First-principles data

According to r²SCAN+rVV10, C12H12ClCuN4O4S4 [P-1] has a crystallographic density Dx of 1.88 g/cc.
At the r2SCAN level, La3Ge7 [Cmmm, orthorhombic] shows a crystallographic density Dx of 6.50 g/cc.